Computed values

Compound	Symmetry	Case	Functional	Calculated band gap [eV]
Nb2Ta2CN	No. 156	(11-20) slab, 7.8 Å thin film	DFT-HSE06	0.0
Ni2LaGeN	No. 63	-	DFT-r2SCAN	0.0
WNb2Si2	No. 127	(100) slab, 9.8 Å thin film	DFT-HSE06	0.0
Fe4MoTa	No. 164	(10-10) slab, 4.0 Å thin film	DFT-HSE06	0.0